First-principles data

compound	symmetry	theory	result
Ag₂La₈NRu	P1̄, no. 2	DFT (r2SCAN)	resistivity times mean free path along worst axis 37.5 ×10⁻¹⁶ Ω m²
Hf₂InZn	P4/mmm, no. 123	DFT (r2SCAN)	resistivity times mean free path along worst axis 20.4 ×10⁻¹⁶ Ω m²
CuGaNi₂	P4/mmm, no. 123	DFT (r2SCAN)	resistivity times mean free path along worst axis 21.2 ×10⁻¹⁶ Ω m²
CaGaPd	Pbcm, no. 57	DFT (r2SCAN)	resistivity times mean free path along worst axis 45.3 ×10⁻¹⁶ Ω m²
Ga₅RhSc₆	Cmmm, no. 65	DFT (r2SCAN)	resistivity times mean free path along worst axis 39.7 ×10⁻¹⁶ Ω m²
Ba₅Te₆Y	C2/m, no. 12	r2SCAN+rVV10	resistivity times mean free path along worst axis 65.9 ×10⁻¹⁶ Ω m²
CuO₄Sr₂	I4/mmm, no. 139	DFT (r2SCAN)	resistivity times mean free path along worst axis 477 ×10⁻¹⁶ Ω m²
Fe₃RhZr₂	P6₃/mmc, no. 194	DFT (r2SCAN)	resistivity times mean free path along worst axis 18.9 ×10⁻¹⁶ Ω m²
CuMg₃Ni₂	Cmmm, no. 65	DFT (r2SCAN)	resistivity times mean free path along worst axis 12.8 ×10⁻¹⁶ Ω m²
InRhSn₃	C2/m, no. 12	DFT (r2SCAN)	resistivity times mean free path along worst axis 22.5 ×10⁻¹⁶ Ω m²
Al₄Pd₃Y₂Zn	P4̄m2, no. 115	DFT (r2SCAN)	resistivity times mean free path along worst axis 23.0 ×10⁻¹⁶ Ω m²
As₂Fe₄Y	P4₂/mnm, no. 136	DFT (r2SCAN)	resistivity times mean free path along worst axis 32.0 ×10⁻¹⁶ Ω m²; spin polarisation of current 23 %